With r2SCAN+rVV10, we obtain for 2L GaS in the parallel AbbA BccB structure (at 2 GPa vertical pressure, sites listed from the bottom up, capitals for anions) (remark: not checked against measurements) an interlayer spacing between the facing atomic planes of 2.922 Å, an electrostatic potential step (vacuum above minus below) of -20.5 mV, an interlayer shear mode of rigid layers of 23.1 cm-1, an interlayer breathing mode of rigid layers of 43.8 cm-1, a mean electrostatic potential at the upper layer's atoms minus the lower's of -20.9 mV and an electron transfer from the lower layer to the upper of 1.05 ×10¹² cm⁻².